Simulation summary

When the gas-phase reaction Sc(OiPr)3 + H2O → Sc(OH)(OiPr)2 + iPrOH is calculated with ωB97M-V//PBE0-D3(BJ) (remark: not checked against measurements), the reaction enthalpy at 298 K is 7.2 kJ/mol, the Gibbs energy of reaction at 298 K and 1 bar is -2 kJ/mol, the Gibbs energy of reaction at 500 K and 1 bar is -10 kJ/mol and the Gibbs energy of reaction at 700 K and 1 bar is -20 kJ/mol.
When Co(CH2CHCH2)(CO)3 + Si2H6 → Co(SiH3)(CO)3 + SiH3CH2CHCH2 (silylation, gas phase) is calculated with PW6B95-D3(BJ)//ωB97X-D3(BJ) (remark: not checked against measurements), the reaction enthalpy at 298 K is 29.6 kJ/mol.
When the gas-phase ligand-exchange reaction Ti(CH3)Cl3 + BH3 → TiH(CH3)Cl2 + BH2Cl is calculated with r2SCAN-D4//ωB97X-D3(BJ) (remark: not checked against measurements), the reaction enthalpy at 298 K is 99.5 kJ/mol.
We ran PBE0-D3(BJ) on the gas-phase reaction GaI3 + H2S → GaI2(SH) + HI (remark: not checked against measurements) and found that its reaction enthalpy at 298 K is 35.2 kJ/mol and its reaction entropy at 298 K and 1 bar is 9 J/(mol K).
When the gas-phase reaction GaCl2(NiPr2) → GaHCl2 + iPrN=CMe2 is calculated with ωB97M(2)//PBE0-D3(BJ) (remark: not checked against measurements), the reaction enthalpy at 298 K is 110.6 kJ/mol.
When the gas-phase ligand-exchange reaction Al(CH3)2Cl + Si2H6 → AlH(CH3)Cl + CH3SiH2SiH3 is calculated with r2SCAN-D4//ωB97X-D3(BJ) (remark: not checked against measurements), the reaction enthalpy at 298 K is 10.7 kJ/mol.
When the gas-phase reaction Cd(OiPr)2 → CdH(OiPr) + Me2CO is calculated with ωB97M(2)//PBE0-D3(BJ) (remark: not checked against measurements), the reaction enthalpy at 298 K is 42.2 kJ/mol.
We ran PBE0-D3(BJ) on the gas-phase reaction SiH3(NMe2) + H2O → SiH2(NMe2)(OH) + H2 and found that its reaction enthalpy at 298 K is -88.7 kJ/mol and its reaction entropy at 298 K and 1 bar is -28 J/(mol K).
We ran ωB97M(2)//PBE0-D3(BJ) on the gas-phase reaction Ta(NtBu)H(NEtMe)2 → Ta(NtBu)(NEtMe) + HNEtMe (remark: not checked against measurements) and found that its reaction enthalpy at 298 K is 339.0 kJ/mol.
When the gas-phase reaction ZrCp2(OiPr)2 → ZrCp2H(OiPr) + Me2CO is calculated with PBE0-D3(BJ) (remark: not checked against measurements), the reaction enthalpy at 298 K is 176.1 kJ/mol and the reaction entropy at 298 K and 1 bar is 197 J/(mol K).
We ran r2SCAN-D4//ωB97X-D3(BJ) on the gas-phase reaction Mo(N(CH3)2)4 + cyclo[CH2SiH2CH2SiH2] → Mo(CH2SiH2CH2SiH2N(CH3)2)(N(CH3)2)3 (second reactant: a molecular model of a carbosilane ring of two Si; surface modeled: a low-k organosilicate) (remark: not checked against measurements) and found that its reaction enthalpy at 298 K is -56.4 kJ/mol.
When the gas-phase ligand-exchange reaction ScBr3 + BH3 → ScHBr2 + BH2Br is calculated with r2SCAN-D4//ωB97X-D3(BJ) (remark: not checked against measurements), the reaction enthalpy at 298 K is 137.1 kJ/mol.
When the gas-phase reaction HF + Si(OCH3)(OSiH3)3 → CH3OH + SiF(OSiH3)3 (second reactant: a molecular model of a methoxy group; surface modeled: silica) is calculated with PW6B95-D3(BJ)//ωB97X-D3(BJ) (remark: not checked against measurements), the reaction enthalpy at 298 K is -36.5 kJ/mol.
When the gas-phase reaction SiCl2(CH3)2 → SiCl(CH2)(CH3) + HCl is calculated with ωB97M(2)//PBE0-D3(BJ) (remark: not checked against measurements), the reaction enthalpy at 298 K is 332.3 kJ/mol.
When the gas-phase reaction Ta(OEt)5 → Ta(OH)(OEt)4 + C2H4 is calculated with PBE0-D3(BJ) (remark: not checked against measurements), the reaction enthalpy at 298 K is 75.8 kJ/mol and the reaction entropy at 298 K and 1 bar is 165 J/(mol K).
We ran r2SCAN-D4//PBE0-D3(BJ) on the gas-phase reaction GaCl2(NMe2) → GaHCl2 + MeN=CH2 (remark: not checked against measurements) and found that its reaction enthalpy at 298 K is 133.6 kJ/mol.